DFT results

Task: estimate the r2SCAN meta-GGA result for Mn at the Σ19 symmetric tilt grain boundary of bcc Mo with boundary plane (116) and tilt axis [1-10] (energetically preferred site, 0.61 nm² of boundary area per solute atom).
Answer: closest Mn-Mo separation at the solute atom 2.47 Å, Bader charge of solute Mn -0.21 e, Hirshfeld spin moment of the Mn solute 2.24 μB and site volume of the Mn solute from Voronoi tessellation 13.8 Å3